| Compound | Space group | Method | ΔHf [eV atom⁻¹] |
|---|---|---|---|
| orthorhombic MgCd2O3 | Cmc2_1 | HSE06 | -1.58 |
| monoclinic Nb2O3 | C2/c | r2SCAN | -2.55 |
| tetragonal InSb2Te | P4/mmm | LDA | -0.11 |
| KAg3Al2 | Cmcm | r2SCAN | -0.11 |